According to r²SCAN, a (11-20)-oriented AuC2Nb4Si surface (space group P-6m2, #187) (7.9 Å thick film) has a workfunction of 3.97 eV.
According to HSE, a (0 0 1)-oriented Bi2CaSn2 surface (space group Cmcm, #63) (9.2 Å thick film) has a workfunction of 3.78 eV.